DFT results

- In1 P1 (F-43m, no. 216), Bi_P at the In core of the 90° Shockley partial dislocation, Burgers vector 1/6⟨112⟩, line along ⟨110⟩, glide plane (111), core structure: glide set, with the double-period reconstruction, one defect per 16.7 Å of line: HSE06 on r2SCAN geometries (remark: the same calculation in r2SCAN missed its lab check in Si; the core shifts or is rebuilt, so it depends on the defects' spacing) segregation energy to the dislocation for charge state 0, sign chosen so that positive means attraction 0.71 eV
- Si (Fd-3m, no. 227), Pd_i at the interstitial-type Frank partial, Burgers vector 1/3⟨111⟩, line along ⟨110⟩, fault plane (111), core structure: 5/7 ring, with every atom fourfold, one defect per 15.4 Å of line: r2SCAN meta-GGA (remark: this method missed its lab check) segregation energy to the dislocation for charge state 0, sign chosen so that positive means attraction 1.04 eV